Relaxed structures from a DFT study of SiF adsorbed on Si-terminated tetragonal WSi2(112) precovered with 12.1 O per nm²

They can include metastable forms and reference structures, such as a clean host or a free molecule. Learned potentials proposed many of the starting structures, and made any amorphous part.

A slab (FO15Si61W24), relaxed in rev-vdW-DF2 with the first 48 atoms held:
101
Lattice="12.8777 0 0 -3.2607 9.6582 0 0 0 25" pbc="T T F"
Si 3.079 3.092 6
Si 9.518 3.092 6
Si -0.154 6.311 6
Si 6.285 6.311 6
Si 3.051 9.531 6
Si 9.49 9.531 6
Si 5.51 2.3 6.67
Si 11.949 2.3 6.67
Si 2.276 5.519 6.67
Si 8.715 5.519 6.67
Si -0.957 8.739 6.67
Si 5.482 8.739 6.67
W 1.479 1.485 7.322
W 7.918 1.485 7.322
W 4.685 4.705 7.322
W 11.124 4.705 7.322
W 1.451 7.924 7.322
W 7.89 7.924 7.322
Si 3.887 0.671 7.973
Si 10.326 0.671 7.973
Si 0.654 3.89 7.973
Si 7.093 3.89 7.973
Si 3.86 7.109 7.973
Si 10.299 7.109 7.973
Si 3.085 3.098 8.643
Si 9.524 3.098 8.643
Si -0.148 6.317 8.643
Si 6.29 6.317 8.643
Si 3.057 9.537 8.643
Si 9.496 9.537 8.643
W 5.493 2.283 9.294
W 11.932 2.283 9.294
W 2.26 5.503 9.294
W 8.699 5.503 9.294
W -0.973 8.722 9.294
W 5.465 8.722 9.294
Si 1.462 1.468 9.946
Si 7.901 1.468 9.946
Si 4.668 4.688 9.946
Si 11.107 4.688 9.946
Si 1.435 7.907 9.946
Si 7.874 7.907 9.946
Si 3.893 0.676 10.616
Si 10.332 0.676 10.616
Si 0.66 3.896 10.616
Si 7.099 3.896 10.616
Si 3.866 7.115 10.616
Si 10.304 7.115 10.616
W 3.079 3.089 11.248
W 9.526 3.087 11.196
W -0.14 6.312 11.193
W 6.282 6.309 11.221
W 3.047 9.521 11.212
W 9.484 9.54 11.231
Si -0.965 8.752 11.95
Si 5.492 2.299 12.028
Si 2.201 5.479 12.047
Si 8.74 5.535 12.016
Si 11.847 2.268 12.089
Si 5.384 8.682 12.059
Si 8.016 1.512 12.54
Si 1.493 1.558 12.496
Si 7.946 7.927 12.472
Si 4.798 4.728 12.591
Si 11.212 4.781 12.551
Si 1.564 7.947 12.566
W 7.206 3.881 13.12
W 10.316 0.584 13.247
W 3.895 0.654 13.219
W 0.611 3.877 13.212
W 10.382 7.199 13.175
W 3.851 7.034 13.253
O 9.136 3.89 14.472
Si 8.859 8.887 14.479
O 5.892 0.681 14.574
Si 3.743 2.638 14.641
O -0.587 7.086 14.551
Si 12.057 2.139 14.725
Si 2.28 5.458 14.679
Si 6.903 5.691 14.717
Si 5.623 8.678 14.677
Si 1.606 0.393 14.811
O 5.807 6.959 14.828
Si 6.515 2.271 14.934
O 2.512 3.739 14.856
Si 9.408 2.271 15.019
Si -0.344 5.432 15.03
Si 9.68 5.484 14.952
Si 3.049 8.719 15.009
Si 0.257 8.496 15.055
O 0.477 1.371 15.532
O 5.045 2.864 15.631
O 8.209 5.942 15.696
O 7.92 2.084 15.838
O 10.848 2.45 15.874
O 11.069 5.252 15.861
O 1.096 5.666 15.881
O 1.67 8.355 15.896
O 4.472 8.959 15.866
O -0.917 9.198 16.024
F 8.565 8.654 16.06

A slab (FO15Si61W24), relaxed in rev-vdW-DF2 with the first 48 atoms held:
101
Lattice="12.8777 0 0 -3.2607 9.6582 0 0 0 25" pbc="T T F"
Si 3.079 3.092 6
Si 9.518 3.092 6
Si -0.154 6.311 6
Si 6.285 6.311 6
Si 3.051 9.531 6
Si 9.49 9.531 6
Si 5.51 2.3 6.67
Si 11.949 2.3 6.67
Si 2.276 5.519 6.67
Si 8.715 5.519 6.67
Si -0.957 8.739 6.67
Si 5.482 8.739 6.67
W 1.479 1.485 7.322
W 7.918 1.485 7.322
W 4.685 4.705 7.322
W 11.124 4.705 7.322
W 1.451 7.924 7.322
W 7.89 7.924 7.322
Si 3.887 0.671 7.973
Si 10.326 0.671 7.973
Si 0.654 3.89 7.973
Si 7.093 3.89 7.973
Si 3.86 7.109 7.973
Si 10.299 7.109 7.973
Si 3.085 3.098 8.643
Si 9.524 3.098 8.643
Si -0.148 6.317 8.643
Si 6.29 6.317 8.643
Si 3.057 9.537 8.643
Si 9.496 9.537 8.643
W 5.493 2.283 9.294
W 11.932 2.283 9.294
W 2.26 5.503 9.294
W 8.699 5.503 9.294
W -0.973 8.722 9.294
W 5.465 8.722 9.294
Si 1.462 1.468 9.946
Si 7.901 1.468 9.946
Si 4.668 4.688 9.946
Si 11.107 4.688 9.946
Si 1.435 7.907 9.946
Si 7.874 7.907 9.946
Si 3.893 0.676 10.616
Si 10.332 0.676 10.616
Si 0.66 3.896 10.616
Si 7.099 3.896 10.616
Si 3.866 7.115 10.616
Si 10.304 7.115 10.616
W 9.506 3.078 11.218
W -0.163 6.295 11.197
W 6.3 6.307 11.238
W 3.068 9.526 11.201
W 9.483 9.536 11.226
W 3.081 3.108 11.314
Si 5.62 2.195 11.871
Si 11.842 2.243 12.044
Si 8.664 5.513 12.047
Si -0.977 8.725 12.009
Si 2.136 5.505 12.05
Si 5.406 8.676 12.06
Si 1.525 1.477 12.513
Si 11.212 4.719 12.534
Si 4.623 4.997 12.467
Si 8.015 7.907 12.543
Si 1.488 8.022 12.55
Si 8.086 1.465 12.55
W 10.376 7.057 13.146
W 10.351 0.577 13.241
W 3.915 0.718 13.171
W 3.709 7.216 13.205
W 0.64 3.802 13.294
W 7.14 3.841 13.279
Si 4.582 3.169 13.788
O 9.115 3.827 14.517
O -0.618 7.036 14.517
Si 2.493 2.427 14.581
Si 12.092 2.214 14.655
Si -2.827 8.868 14.722
O 12.3 0.521 14.815
O 5.803 0.707 14.836
Si 6.909 1.948 14.825
Si 1.998 5.109 14.896
Si -0.095 8.641 14.933
O 6.393 9.239 14.889
Si 9.57 2.243 15.002
Si 9.69 5.421 14.962
O 3.293 6.045 14.975
Si -0.418 5.424 15.086
Si 6.959 5.624 15.062
Si 5.217 8.121 15.089
Si 2.742 8.65 15.171
O 5.97 6.743 15.667
O -1.521 9.146 15.7
O 8.18 1.801 15.861
O 10.964 2.487 15.878
O 11.038 5.209 15.91
O 8.362 5.831 15.894
O 1.249 8.405 15.89
O 0.917 5.489 16.105
F 2.357 2.294 16.197
O 4.044 8.601 16.204

A slab (FO15Si61W24), relaxed in rev-vdW-DF2 with the first 48 atoms held:
101
Lattice="12.8777 0 0 -3.2607 9.6582 0 0 0 25" pbc="T T F"
Si 3.079 3.092 6
Si 9.518 3.092 6
Si -0.154 6.311 6
Si 6.285 6.311 6
Si 3.051 9.531 6
Si 9.49 9.531 6
Si 5.51 2.3 6.67
Si 11.949 2.3 6.67
Si 2.276 5.519 6.67
Si 8.715 5.519 6.67
Si -0.957 8.739 6.67
Si 5.482 8.739 6.67
W 1.479 1.485 7.322
W 7.918 1.485 7.322
W 4.685 4.705 7.322
W 11.124 4.705 7.322
W 1.451 7.924 7.322
W 7.89 7.924 7.322
Si 3.887 0.671 7.973
Si 10.326 0.671 7.973
Si 0.654 3.89 7.973
Si 7.093 3.89 7.973
Si 3.86 7.109 7.973
Si 10.299 7.109 7.973
Si 3.085 3.098 8.643
Si 9.524 3.098 8.643
Si -0.148 6.317 8.643
Si 6.29 6.317 8.643
Si 3.057 9.537 8.643
Si 9.496 9.537 8.643
W 5.493 2.283 9.294
W 11.932 2.283 9.294
W 2.26 5.503 9.294
W 8.699 5.503 9.294
W -0.973 8.722 9.294
W 5.465 8.722 9.294
Si 1.462 1.468 9.946
Si 7.901 1.468 9.946
Si 4.668 4.688 9.946
Si 11.107 4.688 9.946
Si 1.435 7.907 9.946
Si 7.874 7.907 9.946
Si 3.893 0.676 10.616
Si 10.332 0.676 10.616
Si 0.66 3.896 10.616
Si 7.099 3.896 10.616
Si 3.866 7.115 10.616
Si 10.304 7.115 10.616
W 3.077 3.109 11.22
W 9.54 3.069 11.201
W -0.14 6.304 11.178
W 3.047 9.53 11.19
W 9.478 9.534 11.23
W 6.298 6.337 11.306
Si 5.494 2.345 12.007
Si 2.19 5.495 12.026
Si 8.793 5.494 11.98
Si 5.364 8.734 12.024
Si -0.992 8.781 11.995
Si 11.869 2.241 12.099
Si 1.597 1.501 12.541
Si 7.991 1.535 12.543
Si 1.511 7.976 12.538
Si 11.276 4.713 12.552
Si 4.788 4.751 12.625
Si 8.005 7.946 12.707
W 3.945 0.686 13.121
W 7.189 3.905 13.116
W 10.437 7.074 13.09
W 0.699 3.836 13.225
W 3.785 7.089 13.235
W 10.244 0.619 13.307
Si 6.813 6.194 14.066
O 5.772 0.716 14.489
O -0.611 7.127 14.48
O 9.027 3.85 14.611
Si 3.624 2.535 14.677
Si 2.362 5.507 14.653
O 5.446 7.03 14.737
Si 5.329 8.748 14.68
O 2.549 3.799 14.776
Si 6.356 2.309 14.92
Si 9.867 5.324 14.943
Si -0.192 5.534 14.95
Si -0.15 8.749 14.946
O 12.01 0.314 14.968
Si 11.645 1.931 15.03
O 0.048 2.882 14.972
Si 9.806 8.617 15.028
Si 2.742 8.756 15.022
Si 9.173 2.222 15.142
O 4.92 2.847 15.658
O -1.614 9.107 15.734
O -1.569 5.075 15.775
O 1.203 5.77 15.844
O 1.273 8.56 15.843
O 7.691 2.058 15.9
Si 8.404 6.878 15.894
O 4.167 8.974 15.89
O 10.493 2.272 16.185
F 7.608 6.777 17.307

A slab (FO15Si61W24), relaxed in rev-vdW-DF2 with the first 48 atoms held:
101
Lattice="12.8777 0 0 -3.2607 9.6582 0 0 0 25" pbc="T T F"
Si 3.079 3.092 6
Si 9.518 3.092 6
Si -0.154 6.311 6
Si 6.285 6.311 6
Si 3.051 9.531 6
Si 9.49 9.531 6
Si 5.51 2.3 6.67
Si 11.949 2.3 6.67
Si 2.276 5.519 6.67
Si 8.715 5.519 6.67
Si -0.957 8.739 6.67
Si 5.482 8.739 6.67
W 1.479 1.485 7.322
W 7.918 1.485 7.322
W 4.685 4.705 7.322
W 11.124 4.705 7.322
W 1.451 7.924 7.322
W 7.89 7.924 7.322
Si 3.887 0.671 7.973
Si 10.326 0.671 7.973
Si 0.654 3.89 7.973
Si 7.093 3.89 7.973
Si 3.86 7.109 7.973
Si 10.299 7.109 7.973
Si 3.085 3.098 8.643
Si 9.524 3.098 8.643
Si -0.148 6.317 8.643
Si 6.29 6.317 8.643
Si 3.057 9.537 8.643
Si 9.496 9.537 8.643
W 5.493 2.283 9.294
W 11.932 2.283 9.294
W 2.26 5.503 9.294
W 8.699 5.503 9.294
W -0.973 8.722 9.294
W 5.465 8.722 9.294
Si 1.462 1.468 9.946
Si 7.901 1.468 9.946
Si 4.668 4.688 9.946
Si 11.107 4.688 9.946
Si 1.435 7.907 9.946
Si 7.874 7.907 9.946
Si 3.893 0.676 10.616
Si 10.332 0.676 10.616
Si 0.66 3.896 10.616
Si 7.099 3.896 10.616
Si 3.866 7.115 10.616
Si 10.304 7.115 10.616
W 9.514 3.079 11.213
W -0.144 6.312 11.212
W 6.278 6.295 11.228
W 3.062 9.528 11.216
W 9.477 9.54 11.238
W 3.068 3.079 11.278
Si 5.533 2.26 11.962
Si 2.199 5.54 12.045
Si 8.719 5.503 12.012
Si -0.986 8.741 11.996
Si 5.42 8.682 12.028
Si 11.842 2.287 12.064
Si 1.455 1.538 12.486
Si 8.064 1.465 12.531
Si 7.938 7.899 12.479
Si 4.784 4.732 12.644
Si 11.204 4.78 12.561
Si 1.582 7.98 12.57
W 7.192 3.844 13.175
W 0.626 3.91 13.226
W 3.885 7.101 13.216
W 10.327 7.145 13.165
W 10.373 0.574 13.252
W 3.87 0.688 13.25
Si 3.585 3.073 13.811
O 9.129 3.858 14.506
Si 8.94 8.834 14.478
O -0.644 7.064 14.641
Si -0.694 2.105 14.672
Si 6.876 5.72 14.697
Si 5.65 8.717 14.691
O 5.849 0.733 14.787
Si 6.868 2.069 14.823
O 5.84 7.008 14.783
O 2.312 3.609 14.861
Si 2.052 0.78 15.01
Si 9.605 2.258 15.007
Si 1.932 5.254 14.994
Si 9.59 5.479 14.952
O 3.244 6.164 15.018
Si 3.05 8.708 15.025
Si -0.516 5.402 15.123
Si 0.233 8.451 15.05
O 0.6 1.354 15.506
O 8.143 5.926 15.724
O 8.164 1.921 15.845
O 1.666 8.239 15.845
O 11.028 2.484 15.854
O 10.916 5.249 15.933
O 4.471 8.912 15.884
F 8.654 8.685 16.073
O -0.822 9.259 16.09
O 0.797 5.469 16.183

A slab (FO15Si61W24), relaxed in rev-vdW-DF2 with the first 48 atoms held:
101
Lattice="12.8777 0 0 -3.2607 9.6582 0 0 0 25" pbc="T T F"
Si 3.079 3.092 6
Si 9.518 3.092 6
Si -0.154 6.311 6
Si 6.285 6.311 6
Si 3.051 9.531 6
Si 9.49 9.531 6
Si 5.51 2.3 6.67
Si 11.949 2.3 6.67
Si 2.276 5.519 6.67
Si 8.715 5.519 6.67
Si -0.957 8.739 6.67
Si 5.482 8.739 6.67
W 1.479 1.485 7.322
W 7.918 1.485 7.322
W 4.685 4.705 7.322
W 11.124 4.705 7.322
W 1.451 7.924 7.322
W 7.89 7.924 7.322
Si 3.887 0.671 7.973
Si 10.326 0.671 7.973
Si 0.654 3.89 7.973
Si 7.093 3.89 7.973
Si 3.86 7.109 7.973
Si 10.299 7.109 7.973
Si 3.085 3.098 8.643
Si 9.524 3.098 8.643
Si -0.148 6.317 8.643
Si 6.29 6.317 8.643
Si 3.057 9.537 8.643
Si 9.496 9.537 8.643
W 5.493 2.283 9.294
W 11.932 2.283 9.294
W 2.26 5.503 9.294
W 8.699 5.503 9.294
W -0.973 8.722 9.294
W 5.465 8.722 9.294
Si 1.462 1.468 9.946
Si 7.901 1.468 9.946
Si 4.668 4.688 9.946
Si 11.107 4.688 9.946
Si 1.435 7.907 9.946
Si 7.874 7.907 9.946
Si 3.893 0.676 10.616
Si 10.332 0.676 10.616
Si 0.66 3.896 10.616
Si 7.099 3.896 10.616
Si 3.866 7.115 10.616
Si 10.304 7.115 10.616
W 9.497 3.077 11.236
W -0.161 6.298 11.187
W 6.302 6.302 11.241
W 3.053 9.538 11.2
W 9.484 9.532 11.226
W 3.081 3.102 11.272
Si 5.602 2.244 11.895
Si 2.165 5.486 12.002
Si 8.707 5.543 12.007
Si -0.967 8.736 12.005
Si 11.85 2.235 12.058
Si 5.378 8.67 12.051
Si 1.577 1.473 12.513
Si 11.235 4.711 12.536
Si 8.04 7.893 12.544
Si 1.471 8.016 12.532
Si 8.031 1.47 12.611
Si 4.695 4.943 12.613
W 10.414 7.061 13.142
W 10.335 0.55 13.247
W 3.974 0.742 13.196
W 0.663 3.788 13.24
W 7.227 3.97 13.215
W 3.668 7.16 13.208
Si 4.68 3.11 13.966
O 9.172 3.845 14.547
Si 2.354 5.426 14.55
O -0.555 7.063 14.467
Si -0.722 2.218 14.65
Si 2.464 2.552 14.572
Si -2.805 8.871 14.715
O 5.839 0.52 14.788
O 12.311 0.516 14.813
Si 6.999 1.695 14.828
O 6.319 9.171 14.807
Si -0.076 8.66 14.946
Si 9.616 2.255 15
Si -0.19 5.447 15.003
Si 9.877 5.409 14.996
Si 7.198 5.797 15.027
O 6.044 3.059 15.063
Si 5.203 7.974 15.073
Si 2.729 8.484 15.191
O -1.508 9.152 15.699
O 1.26 5.67 15.83
O 6.13 6.755 15.761
O 8.249 1.794 15.877
O 11.018 2.49 15.859
O -1.606 5.207 15.881
O 8.561 5.86 15.946
O 1.23 8.406 15.937
F 2.306 2.352 16.174
O 4.052 8.484 16.211

A slab (O15Si60W24), relaxed in rev-vdW-DF2 with the first 48 atoms held:
99
Lattice="12.8777 0 0 -3.2607 9.6582 0 0 0 25" pbc="T T F"
Si 3.079 3.092 6
Si 9.518 3.092 6
Si -0.154 6.311 6
Si 6.285 6.311 6
Si 3.051 9.531 6
Si 9.49 9.531 6
Si 5.51 2.3 6.67
Si 11.949 2.3 6.67
Si 2.276 5.519 6.67
Si 8.715 5.519 6.67
Si -0.957 8.739 6.67
Si 5.482 8.739 6.67
W 1.479 1.485 7.322
W 7.918 1.485 7.322
W 4.685 4.705 7.322
W 11.124 4.705 7.322
W 1.451 7.924 7.322
W 7.89 7.924 7.322
Si 3.887 0.671 7.973
Si 10.326 0.671 7.973
Si 0.654 3.89 7.973
Si 7.093 3.89 7.973
Si 3.86 7.109 7.973
Si 10.299 7.109 7.973
Si 3.085 3.098 8.643
Si 9.524 3.098 8.643
Si -0.148 6.317 8.643
Si 6.29 6.317 8.643
Si 3.057 9.537 8.643
Si 9.496 9.537 8.643
W 5.493 2.283 9.294
W 11.932 2.283 9.294
W 2.26 5.503 9.294
W 8.699 5.503 9.294
W -0.973 8.722 9.294
W 5.465 8.722 9.294
Si 1.462 1.468 9.946
Si 7.901 1.468 9.946
Si 4.668 4.688 9.946
Si 11.107 4.688 9.946
Si 1.435 7.907 9.946
Si 7.874 7.907 9.946
Si 3.893 0.676 10.616
Si 10.332 0.676 10.616
Si 0.66 3.896 10.616
Si 7.099 3.896 10.616
Si 3.866 7.115 10.616
Si 10.304 7.115 10.616
W 9.522 3.071 11.2
W -0.155 6.298 11.181
W 6.288 6.316 11.248
W 9.481 9.531 11.231
W 3.057 9.551 11.206
W 3.087 3.118 11.277
Si 5.526 2.337 12.029
Si 2.184 5.495 11.98
Si 8.72 5.498 12.001
Si -0.947 8.728 12.023
Si 5.372 8.675 12.044
Si 11.83 2.23 12.098
Si 1.548 1.454 12.512
Si 11.234 4.718 12.539
Si 8.086 7.841 12.51
Si 1.488 8 12.537
Si 8.089 1.461 12.575
Si 4.788 4.768 12.668
W 3.962 0.703 13.139
W 0.662 3.813 13.217
W 7.247 3.885 13.187
W 3.7 7.119 13.205
W 10.424 7.061 13.16
W 10.331 0.488 13.26
Si 2.94 2.852 13.933
O 9.273 3.813 14.458
Si 2.326 5.475 14.533
O -0.519 7.086 14.497
Si -0.585 2.224 14.706
Si -2.697 8.877 14.773
O 6.502 8.956 14.765
O 12.445 0.534 14.859
O 5.954 0.789 14.893
Si 6.985 2.074 14.974
Si 9.679 2.237 14.972
Si 9.811 5.401 15.011
Si -0.221 5.461 15.002
Si 0.033 8.683 14.96
Si 5.295 7.83 15.061
Si 7.03 5.338 15.206
Si 2.875 8.685 15.152
O 6.469 3.646 15.394
O -1.391 9.166 15.744
O 11.081 2.473 15.833
O 1.239 5.655 15.828
O 5.994 6.464 15.759
O 8.334 1.819 15.879
O -1.64 5.219 15.872
O 1.383 8.487 15.909
O 8.464 5.627 15.987
O 4.2 8.52 16.154
